Computed values

With scalar-relativistic LDA, we obtain for an isolated pair of neutral Sr and I atoms (lowest electronic state found, head-on collision, by centre-of-mass energy) (remark: not checked against measurements) a distance of closest approach r0 at E = 1000 eV of 0.700 Å and a distance of closest approach r0 at E = 3000 eV of 0.4932 Å.
Calculations on CdTe [F-43m] (in shear on (111) along [1-10], other stresses relaxed) with DFT-PBEsol (remark: not checked against measurements) yield an engineering shear strain at peak shear stress of 35 %.
Calculations on the aqueous reaction in which water, with the aid of HF, breaks the Si-Br bond on post-halogen-etch silicon (modeled as the cluster SiH(SiH3)2-Br) (associative pathway, 3 additional explicit waters, etchant concentration 1 mol/L) with r²SCAN-D4/SMD//B3LYP-D4 (remark: this method missed its lab check; no saddle was found, so a constrained structure stands in for it) yield a Gibbs energy of activation Δ‡G for TS1 measured from the isolated reactants (formation of the Si-O bond, 25 °C) of 32.3 kJ mol⁻¹.
Calculations on HCl on an a-HfO2 surface with an OH density of 6.7 nm⁻² (intact molecule, surface coverage 0.84 nm^-2) with RPBE-D3//r²SCAN+rVV10 (remark: not checked against measurements; one small patch, and a learned potential made the glass; at best metastable, as a reacted form is lower in r2SCAN+rVV10) yield an energy of adsorption, negative when adsorption is favorable of -0.58 eV.
With RPBE on r²SCAN+rVV10 geometries, we obtain for Sn adatom on a free-standing 1H-WS2 monolayer with two neighbouring V_S2 column vacancies, top and bottom S missing in each (remark: the same calculation in r2SCAN+rVV10 missed its lab check; a lower state that displaces an atom of the sheet isn't counted) a binding energy at the most stable site, relative to the free atom (positive = bound) of 2.50 eV and an energy at the most stable site relative to an adatom on the pristine sheet of -2.03 eV.
With HSE06 + transition-state theory with r²SCAN prefactors, we obtain for interstitial H in amorphous In-Ga-Zn oxide (In:Ga:Zn = 1:1:4) (mean over sites) (remark: a learned potential made the glass; not checked against measurements; only 11 of 24 sites gave a value; in r2SCAN it would probably ionise first at some sites; a larger cell would probably lower r2SCAN's barrier at most sites) a log10 rate constant (s⁻¹) at 100 °C for transfer of H from metal to oxygen forming OH, lowest-barrier path, charge state -1 of -1.4, a log10 rate constant (s⁻¹) at 250 °C for transfer of H from metal to oxygen forming OH, lowest-barrier path, charge state -1 of 2.8 and a log10 rate constant (s⁻¹) at 400 °C for transfer of H from metal to oxygen forming OH, lowest-barrier path, charge state -1 of 5.2.
Calculations on AlCl3 adsorbed on a bare RuO2(110) slab (intact molecule, surface coverage 0.85 nm^-2) with r²SCAN+rVV10 (remark: the slab's magnetism is unchecked; the slab's magnetism is probably much exaggerated) yield a closest bonding distance of adsorbate Cl to surface Ru of 2.38 Å, a closest bonding distance of adsorbate Al to surface O of 1.88 Å and a maximum adsorption-induced Al–Cl bond length change of 0.368 Å.
With transition-state theory on rev-vdW-DF2//r²SCAN+rVV10, we obtain for the reaction [C5H4N]* + Mo(NtBu)2(NMe2)2 → NMe2* + [C5H4N]Mo(NtBu)2(NMe2)* (Mo(NtBu)2(NMe2)2 = bis(tert-butylimido)bis(dimethylamido)molybdenum) at a full inhibitor layer of pyridine (bound by pyridine → C5H4N* + ½ H2; 4.7 per nm²), less one molecule per cell, on clean (110) surface of tungsten (1.48 nm² supercell, gas pressure 10 Pa) (remark: not checked against measurements; with estimated vibrations) an Arrhenius activation energy Ea with the adsorbed state as initial state, T = 250 °C of 2.87 eV, a log10 of the surface reaction rate constant relative to the adsorbed state, k in s⁻¹, T = 250 °C of -18.4, a log10 kr (reverse reaction, kr in s⁻¹) at 250 °C of 3.7 and a log10 of the forward turnover frequency in s⁻¹ at 250 °C, neglecting the reverse reaction of -25.2.
With r²SCAN+rVV10, we obtain for an unsupported (10-10) nanosheet of 6 cation layers taken from the wurtzite polymorph of ZnO (P6_3mc) (clean slab with optimized in-plane lattice vectors, areas as cleaved) (remark: not checked against measurements) a mid-film polar off-centering as a proportion of bulk, measured along the bulk off-centering direction of 102 %, a size of the in-plane polar shift between the cation and anion sublattices in the middle of the film of 0.636 Å and an out-of-plane polar displacement of cations relative to anions at the film centre (magnitude) of 0.000 Å.
Calculations on the Σ27 (115)[1-10] symmetric tilt grain boundary in bcc Mo with DFT (r2SCAN) yield a minimum Mo–Mo separation of 2.48 Å.
With DFT (r2SCAN), we obtain for an In atom (bonded to 6 O; 3.80 Å from the defect) at interstitial H (charge +1; as a hydroxyl; nearest metals Zn at 2.5 Å, In at 2.7 Å, In at 2.8 Å, In at 3.2 Å and In at 3.2 Å) in amorphous multicomponent oxide with In, Ga and Zn cations in a mole ratio of 2:1:1 (remark: such values missed their lab check, which had only other elements; a learned potential made the glass) a ¹¹⁵In nuclear quadrupole coupling constant (C_Q) of -240 MHz and a ηQ of 0.41.
Calculations on monoclinic Ga2O3 (β phase, C2/m) with a substitutional Cl density of 9.5×10²⁰/cm³ (1.67% of the O lattice sites) (periodic array of neutral dopants, site beside 3 Ga (1 of them tetrahedral), at the undoped r2SCAN lattice, no spin-orbit coupling) with DFT (r2SCAN) (remark: not checked against measurements) yield a number of delocalised electrons contributed per dopant of 1.
Calculations on V_O near the a-Al2O3/a-InGaZnO4 interface (mixed Ga/Zn coordination (2 Ga, 2 Zn), 5.1 Å inside a-InGaZnO4 from interface 1) with DFT (r2SCAN) (remark: one site in one model; shallow levels aren't counted; includes a wider rearrangement of the stack; a lower structure may be missing) yield a stable charge q between the valence and conduction band edges of a-InGaZnO4 of 2 e.
With DFT (r2SCAN), we obtain for a Zn atom (bonded to 5 O; 3.74 Å from the defect) at an O vacancy holding one H (charge +1; as H on metal; the missing O was bonded to 4 Zn; nearest metals Zn at 1.8 Å, Zn at 1.8 Å, Zn at 2.4 Å, Zn at 2.9 Å and Zn at 3.1 Å) in a-In-Zn-O (cation ratio In:Zn = 1:5) (remark: not checked against measurements; a learned potential made the glass; without the cell's charged background, about 0.2 eV higher per unit of positive charge; with the core hole its sign may differ) a Zn 1s XPS binding energy shift (initial-state approximation) referenced to the mean of all Zn sites in the defect-free film of -0.24 eV and an initial-state contribution to the Zn 1s binding energy shift, referenced to the same atom with no defect present of -0.05 eV.
With PW6B95-D3(BJ)//ωB97X-D3(BJ), we obtain for the gas-phase reaction HfCl4 + Si(OH)(OSiH3)3 → Hf(OSi(OSiH3)3)Cl3 + HCl (second reactant: a molecular model of a lone silanol; surface modeled: silica) (remark: not checked against measurements) a heat of reaction ΔH at 298 K of -19.2 kJ mol⁻¹.
With HSE06 on r²SCAN geometries, we obtain for a Ga atom (neighbours O at 1.80, 1.90 and 1.91 Å; H at 1.92 Å; nearest metal Ga at 2.77 Å; 1.62 Å from the defect) with the most spin in its sphere at an O vacancy holding one H (charge 0; as H on metal; the missing O was bonded to 4 Ga; nearest metals Ga at 1.6 Å, Ga at 2.0 Å, Ga at 2.2 Å, Ga at 2.2 Å and Ga at 3.3 Å) in a-Ga2O3 (remark: a learned potential made the glass; it may ionize in a larger cell; this form is never the stable one in HSE06) a s-like net spin within the atom's PAW radius of 0.103 electrons, a spin-up minus spin-down p occupancy of the atom's PAW sphere of 0.090 electrons and a d component of the site-projected spin magnetisation (PAW sphere) of 0.009 electrons.